{"formula": "Ti2VIr", "sg": "Fm-3m, no. 225", "xc": "r2SCAN meta-GGA", "N(EF) including spin-orbit coupling [per eV per atom]": 0.74, "E_coh (SOC) [eV per atom]": 5.75}
{"formula": "Au8InSi2", "sg": "C2/m", "xc": "r2SCAN meta-GGA", "unscreened free-electron (Drude) plasma energy [eV]": 5.07, "smallest principal value of unscreened ħω_p [eV]": 4.80, "plasmonic figure of merit −ε′/ε″ at 633 nm": 0.58, "opaque-surface solar absorptance α_sol [%]": 30, "VLT (10 nm film) [%]": 22, "energy width ΔE of the hyperbolic window [eV]": 0.00}
{"formula": "YRu4B4", "sg": "I41/acd, no. 142", "xc": "r2SCAN meta-GGA", "DOS at the Fermi level [per eV per atom]": 0.77}
{"formula": "Nb4GaC2Sb", "sg": "P-6m2", "xc": "r2SCAN meta-GGA", "ε2 at 0.5 eV excluding the intraband (Drude) term": 43, "ε2 at 0.75 eV excluding the intraband (Drude) term": 41, "ε2 at 1 eV excluding the intraband (Drude) term": 47, "ε2 at 1.25 eV excluding the intraband (Drude) term": 33, "ε2 at 1.5 eV excluding the intraband (Drude) term": 28, "ε2 at 2 eV excluding the intraband (Drude) term": 23}